crystal & symmetry & system & functional & remark & c-axis effective activation energy for diffusion mediated by Ni vacancies at 300 °C, E_f + Em [eV] & Ea = E_f + Em for diffusion along [001] mediated by Ni antisite-vacancy pairs at 300 °C, effective value [eV] & Ea = E_f + Em for diffusion along [001] mediated by Si antisite-vacancy pairs at 300 °C, effective value [eV] & Q_eff for c-axis diffusion via divacancies at 300 °C, E_f + Em [eV] \\
\hline
nickel monosilicide (NiSi) & No. 62 & 0.2 atomic percent excess nickel & RPBE + dilute-defect thermodynamics & the same calculation in r2SCAN missed its lab check on diffusion in compounds; a lower path may exist & 4.26 & 2.04 & 7.61 & 3.09 \\